| compound | symmetry | system | method | remark | result |
|---|---|---|---|---|---|
| process H<sub>2</sub>O<sub>2</sub> + Ge(OH)<sub>2</sub>(GeH<sub>3</sub>)(OGeH<sub>3</sub>) → Ge(OH)<sub>2</sub>(OOH)(GeH<sub>3</sub>) + GeH<sub>3</sub>(OH) in the aqueous phase | - | 1 M undissociated species in pure water, implicit solvent only | LC-ωPBE-D3(BJ)/SMD//B3LYP-D4 | checked against only a few measurements | Δ<sub>r</sub>G(25 °C) 13.5 kJ mol⁻¹ |
| hexagonal lanthanum oxide | #164 | complex of substitutional hafnium on the lanthanum site and substitutional hafnium on the lanthanum site, global-minimum configuration found for each charge state | HSEsol | its two charges lie on unlike sites or axes; not checked against measurements | (2+/0) transition level above the valence band 4.58 eV |
| bare NiSi(010), in the setting Pnma, whose b is the shortest axis | - | surface Ni atom (bonded to 4 Si, and to Ti of the adsorbate; 0.1 Å below the adsorbate-free surface's top heavy atom) beside intact adsorbed Ti(OMe)4, coverage 0.89 per nm² | r2SCAN ΔSCF on r2SCAN+rVV10 geometries | its lab check passed, but had no case like this; the thin slab distorts; the surface is metastable, as it has a lower form; partly dissociated, with a bond stretched by over 18%; its calibration, in a metal, may not carry over | Ni 2p3/2 binding energy (referenced to the Fermi level, calibrated to one measured line) 853.49 eV |
| low quartz (silica) | - | complex of substitutional carbon on the oxygen site and an interstitial lithium atom, global-minimum configuration found for each charge state | HSE | not checked against measurements | relaxation volume at charge -1, Fermi level at the top of the valence band 11.5 Å^3; relaxation volume in charge state -1 with the Fermi level at the conduction band minimum -5.3 Å^3; rate of change of the formation energy with equibiaxial tensile strain in (001), charge -1, Fermi level at the top of the valence band -44 meV/%; strain derivative of the defect formation energy for uniaxial stress along [100] (tensile strain positive), charge state -1, E<sub>F</sub> at the VBM, minimum over defect orientations -45 meV/%; strain coefficient of the formation energy (tension positive) for uniaxial loading along [100] with free lateral relaxation, most positive over orientations, charge -1, Fermi level at E<sub>V</sub> 2 meV/% |
| gaseous tetrafluoroethylene (C2F4) | - | F atom (bonded to C; one of 4 alike), isolated gas-phase molecule | CCSD(T) with a fixed core hole on r2SCAN+rVV10 geometries | - | F 1s binding energy shift relative to F bonded to H in gas-phase HF 0.69 eV |
| non-crystalline In-Zn oxide of metal composition In:Zn = 1:3 | - | Zn atom (bonded to 4 O; 3.71 Å from the defect) at an O vacancy holding one H (charge +1; as H on metal; the missing O was bonded to 4 Zn; nearest metals Zn at 1.9 Å, Zn at 2.0 Å, Zn at 2.1 Å, Zn at 2.7 Å and Zn at 3.4 Å) | r²SCAN | not checked against measurements; a learned potential made the glass; without the cell's charged background, about 0.2 eV higher per unit of positive charge; with the core hole its sign may differ | ΔE<sub>B</sub>(Zn 1s, initial state) with respect to the pristine-film Zn average 0.54 eV; initial-state Zn 1s core-level shift (CLS) from the same atom's binding energy in the pristine structure 0.13 eV |
| second transition state in the aqueous cleavage of the Ge-O bond of Ge(OH)3-OSiH3 (a cluster model of SiGe's oxide) by OH⁻ | - | 2 further explicit waters, etchant at 1 mol/L, associative path; at this point: Ge-O breaks | ωB97M-V/SMD//B3LYP-D4 | - | Ge–O(leaving group) Wiberg bond index 0.14; q<sub>IAO</sub>(central Ge) 1.74 e; IAO atomic charge on the departing O atom -1.05 e |
| (0001)-oriented α-Al<sub>2</sub>O<sub>3</sub> with a bare surface | - | band of the symmetric Si-C stretch of CH3 bonded to Si (mixed with the Al-O stretch of O bonded to three Al and Si; one mode per cell) at the reacting site after the step SiMe3Cl → SiMe3* + Cl*, 1.4 nm² supercell | rev-vdW-DF2 | not checked against measurements; other bonds also changed, which the equation doesn't show; the product may have lower forms; less sure, as it couples to atoms that were held | IR band intensity per simulation cell (electric field along the surface normal) 2.1 km/mol |
| anatase TiO2 with 1 Nd for Ti and 1 Ta for Ti in 16 formula units | - | lowest arrangement found, stress-free, space group Pm, the ideal anatase cell's axes a ≤ b | DFT-LDA | the same calculation in r2SCAN+rVV10 missed its lab check; functionals disagree on whether it's polar; the cell is polar, so this may be a frozen ferroelectric's response | frequency of the soft mode polarized along a 265 cm^-1; frequency of the soft mode polarized along b 18 cm^-1; soft-mode frequency (E ∥ c) 307 cm^-1; soft-mode dielectric strength normalised to the sum over all polar phonons (E ∥ a) 0.30; fractional soft-mode contribution to ε<sub>ion</sub> along b 0.83; fraction of the c-axis ionic permittivity due to the soft mode 0.38 |
| gas-phase protolysis MoCp2Cl2 + CH3OH → Mo(CH3O)Cp2Cl + HCl | - | - | PW6B95-D3(BJ)//ωB97X-D3(BJ) | the same calculation in ωB97M-V missed its lab check on activation energies | enthalpy of activation at 298 K (singlet pathway, from separated reactants) 89.3 kJ mol⁻¹ |
| lone Bi adatom at a square-microfaceted A step on Zn(0001) | - | - | transition-state theory on PBEsol with r2SCAN+rVV10's prefactor | the same calculation in r2SCAN+rVV10 missed its lab check on barriers; only a scale, as the barrier is under 3 kT | exchange-mediated step-descent rate per path, 25 °C 3.5e+11 s⁻¹; exchange-mediated step-descent rate per path, 100 °C 4.6e+11 s⁻¹; exchange-mediated step-descent rate per path, 250 °C 6.3e+11 s⁻¹; exchange-mediated step-descent rate per path, 400 °C 7.5e+11 s⁻¹ |
| Si(100)-(2×1) saturated with coadsorbed NH<sub>2</sub> and H (one of each per dimer, NH<sub>2</sub> in a same-side arrangement along the row) | - | etch step (*Si)2(*SiH)Si(NH2) + HBr(g) → (*Si)2SiBr(NH2) + *SiH2 (HBr breaking the Si-Si dimer bond), 1.18 nm² supercell | rev-vdW-DF2//r2SCAN+rVV10 | r2SCAN+rVV10 missed its lab check on barriers; a higher saddle may lie on the way; a proton is already shared or passed in the adsorbed state | activation barrier relative to the adsorbed reactants 1.35 eV |
| the reaction SiH3N(CH3)2* → SiH2N(CH3)2* + H* on Si-terminated NiSi2(111) precovered with 7.8 CO per nm² | - | 1.15 nm² cell | optB88-vdW//rev-vdW-DF2 | the same calculation in rev-vdW-DF2 missed its lab check on clean surfaces' barriers; the layer has a lower arrangement that the search missed; the layer is metastable; any barrier to entering the layer is left out | transition-state energy referenced to the vapour-phase reactant 0.02 eV |
| bare (10-10)-oriented β-Si<sub>3</sub>N<sub>4</sub> surface | - | O atom (bonded to O, and to Si of the surface; one of 2 alike) of intact adsorbed O3, coverage 0.76 × 10¹⁴ cm⁻² | r2SCAN ΔSCF on r2SCAN+rVV10 geometries | its lab check passed, but had no case like this; a bond of the surface opens; less sure, as electrons probably drifted into a level that the hole pulls down | O 1s binding energy (referenced to the vacuum level of the adsorbate-free surface, calibrated to one measured line) 538.28 eV |
| non-polar orthorhombic (Pbcn) Hf0.75Zr0.25O2 with La on 6.25% of the cation sites and compensating vacancies on 1.56% of the O sites | - | stress-free, one quasi-random Hf23Zr7La2O63 cell | r2SCAN+rVV10 | - | Bader charge of La (average) 2.16 e; Bader charge of Hf (average) 2.73 e; Bader charge of Zr (average) 2.69 e; Bader charge of O (average) -1.36 e |
| cubic diamond (carbon) | - | substitutional cobalt, q = -2, 3 unpaired spins, without phonon-carrier scattering | PBEsol (partly with r2SCAN force constants) + T-matrix and Boltzmann transport | the same calculation in r2SCAN missed its lab check on dopants that give free carriers; leaves out scattering by the defect's spin or reorientation; from a small supercell, whose images affect the defect strongly | defect density required to reduce the lattice thermal conductivity by 10% at 300 K 1.4e+18 cm⁻³; defect density required to reduce the lattice thermal conductivity by 50% at 300 K 2.2e+19 cm⁻³ |
| W at the Σ3(111)[1-10] coherent twin boundary in fcc Rh | - | substitutional at Rh site, 5.33 solute atoms/nm² | PBEsol + Landauer transport | the same calculation in r2SCAN missed its lab check on pure metals' clean boundaries; may not be converged | RA_doped − RA_clean 0.248 fΩ m²; RA product 0.326 fΩ m²; average electron reflection coefficient 41.8 %; Landauer–Büttiker conductance per unit area 1.282 ×10¹⁵ S/m² |
| SiHCl<sub>3</sub>* → SiHCl<sub>2</sub>* + Cl* on Br-precovered, Si-terminated TaSi<sub>2</sub>(10-12) (7.9 Br/nm²) | - | 1.53 nm² surface supercell | rev-vdW-DF2 | not checked against measurements; the surface itself rearranges; the layer rearranges into a lower form than its reference; the layer rearranges into a higher form than its reference, and a lower one may exist; the layer has a lower arrangement that the search missed; may include a further rebuilding of the surface | reaction energy relative to isolated adsorbed species, without coadsorbate interactions 1.16 eV |
| aluminum nitride | - | complex of substitutional sulfur on the nitrogen site and an aluminum-site vacancy, charge -1, spin 1/2, about C1 symmetry, nucleus: Al with 4 N at 1.87 to 1.89 Å, 1.89 Å from the atom with the most spin | PBEsol on HSE06 geometries | - | e²qQ/h of ²⁷Al 3.94 MHz; ∫(ρ↑ − ρ↓) dV over the atom's Voronoi cell 0.004 electrons |
| W replacing Cu at the coincidence interface between the Al-terminated (001) face of θ-phase CuAl<sub>2</sub> and a graphene bilayer | - | solute density one per 1.08 nm², 3:20 coincidence cell, 15° rotation, graphene strained by 3.5% and -0.4% | rev-vdW-DF2 | not checked against measurements; an idealized interface, with no sites tried inside the graphene | impurity segregation energy at the most favourable site with respect to a substitutional lattice site in bulk CuAl<sub>2</sub> (negative = exothermic) -0.05 eV |
| a free-standing (011) film of 8 cation layers cut from polar orthorhombic (Pca21) HfO2 | - | polar axis c, with 3 × (O replaced by 2 F) on each face per 37 Å² cell | r2SCAN on r2SCAN+rVV10 geometries | not checked against measurements | vacuum level offset ΔE<sub>vac</sub> (positive polar face minus negative polar face) -0.62 eV |
| amorphous InGaZnO4 | - | Zn atom (bonded to 4 O; 3.78 Å from the defect) at interstitial H (charge +1; as a hydroxyl; nearest metals Zn at 2.6 Å, In at 2.6 Å, Ga at 2.6 Å, In at 2.7 Å and Zn at 2.8 Å) | HSE06 on r2SCAN geometries | such values missed their lab check; a learned potential made the glass; includes a lasting rearrangement of the glass | ⁶⁷Zn quadrupole coupling constant (C_Q) -18.2 MHz |
| non-crystalline In-Zn oxide of metal composition In:Zn = 5:1 | - | In atom (bonded to 6 O at 2.07 to 2.51 Å), defect-free, melt-quenched sample 6 | r2SCAN with semicore states | such values missed their lab check, which had only other elements; a learned potential made the glass | C_Q(¹¹⁵In) -244 MHz |
| H<sub>3</sub>PO<sub>4</sub>-assisted hydrolysis of the Si–O bond in SiF<sub>3</sub>-OZr(OH)<sub>3</sub> (zirconium silicate cluster model) in aqueous solution | - | associative pathway, 3 additional explicit waters, etchant concentration 1 mol/L | PBE0-D3(BJ)/SMD//B3LYP-D4 | this method missed its lab check; the metal has fewer neighbors than in many solids, so may react far more easily than its film; the metal may hold too few waters; forms with a further bridge, which can be much lower, were left out | free energy of activation ΔG<sub>act</sub> (25 °C, max. rise from reactants or any prior minimum, even off-path) 41.9 kJ mol⁻¹; log10(k<sub>Eyring</sub>/s⁻¹) per bond at 25 °C with 1 mol/L etchant 5.5 |
| rutile-based superlattice of TiO<sub>2</sub> and GeO<sub>2</sub> layered parallel to the (101) plane | - | m = 3 and n = 1 cation layers, stress σ = 0, SG P21/c, parent rutile basis | PBEsol on r2SCAN+rVV10 geometries | not checked against measurements | avg. O Born effective charge (BEC, aa component) -2.76 e; average Born effective charge of O along the b axis -2.81 e; average Born effective charge of O along the c axis -3.28 e |
| non-crystalline In-Zn oxide of metal composition In:Zn = 2:1 | - | O atom (neighbours Zn at 2.06 Å (which has 4 O), In at 2.14 Å (6 O), In at 2.28 Å (6 O), In at 2.28 Å (6 O); 2.49 Å from the defect) at interstitial H (charge -1; as H on metal; nearest metals Zn at 1.7 Å, In at 1.9 Å, In at 2.7 Å, In at 3.1 Å and In at 3.2 Å) | LAK on r2SCAN geometries | such values missed their lab check; a learned potential made the glass; usually not the lowest form at this charge | oxygen-17 quadrupolar coupling C_Q 2.90 MHz; quadrupolar asymmetry parameter η<sub>Q</sub> 0.60 |
| aqueous conversion of [Bi(C6H5O2)(H2O)6]²⁺ (distorted pentagonal bipyramidal, singlet, ligand bound by 1 phenolic O, protonated at phenolic O) to [Bi(C6H5O2)(H2O)5]²⁺ (pentagonal bipyramidal, singlet, ligand bound by 1 phenolic O and 1 phenolic OH, protonated at coordinated phenolic O) | - | balanced by liquid water; ligand, in any protonation state: catecholate | ωB97M-V/SMD//B3LYP-D4 with no outer waters | not checked against measurements | standard free energy change ΔG° at 25 °C -13.8 kJ mol⁻¹ |
| a-In–Ga–Zn–O with cation ratio In:Ga:Zn = 1:2:1 | - | In atom (neighbours O at 2.09, 2.10, 2.11, 2.20 and 2.26 Å; nearest metal In at 3.24 Å; 5.76 Å from the defect) at an O vacancy holding one H (charge 0; as H on metal; the missing O was bonded to 2 Ga and 1 Zn; nearest metals Ga at 1.7 Å, Ga at 1.9 Å, Zn at 2.6 Å, Ga at 3.0 Å and Ga at 3.2 Å) | r²SCAN | not checked against measurements; a learned potential made the glass; it may ionize in a larger cell; this method's Ga and In couplings were 30 to 70% too small in two measured radicals; the isotropic part lacks core polarization; this form is never the stable one in HSE06 | isotropic part of the ¹¹⁵In hyperfine tensor 209 MHz; ¹¹⁵In A-tensor principal value (smallest by absolute value) 206 MHz; second-strongest principal hyperfine coupling to the indium-115 nucleus 207 MHz; ¹¹⁵In A-tensor principal value (largest by absolute value) 215 MHz |
| uncoated GaN(10-10) substrate | - | ordered monolayer of the thiol C11H22S (R-SH → RS* + H*, R = undec-10-enyl, H* on a surface anion), 4.06 molecules/nm², 2 per cell | rev-vdW-DF2 | this kind of calculation missed its lab check; such tilts were far too large | average cant angle of the tails, measured from the surface normal 45 deg |
| amorphous In-Ga-Zn oxide (In:Ga:Zn = 4:1:1) | - | In atom (bonded to 5 O; 3.11 Å from the defect) at an O vacancy holding two H (charge +2; as one H on metal and a hydroxyl; the missing O was bonded to 3 In; nearest metals In at 2.1 Å, In at 2.1 Å, In at 2.2 Å, In at 3.0 Å and In at 3.5 Å) | HSE06 on r2SCAN geometries | such values missed their lab check, which had only other elements; a learned potential made the glass; the structure isn't a minimum in HSE06 | C_Q(¹¹⁵In) -291 MHz |
| gas-phase reaction Ga(SiH3)3 → Ga(SiH3)2 + SiH3 | - | - | a collision-limit estimate on ωB97M(2)//PBE0-D3(BJ) | not checked against measurements | log10(k∞,max/s⁻¹) at 200 °C -12.3; log10(k∞,max/s⁻¹) at 300 °C -6.9; log10(k∞,max/s⁻¹) at 400 °C -3.1 |
| WC | P-6m2 | Cd on C's site | PBEsol on r2SCAN geometries | not checked against measurements | Cd impurity formation energy, referenced to bulk Cd and diamond 11.01 eV |